DFT results

At the HSE06 at r2SCAN's lattice level, a pair made of Si-site vanadium and a C-on-Si antisite in 4H-SiC [No. 186] (polytype 4H, total charge Q = +1, local symmetry Cs) (remark: the defect has a further local mode, which wasn't calculated) shows a mean C–C distance (defect C to 4 neighbours) of 1.658 Å.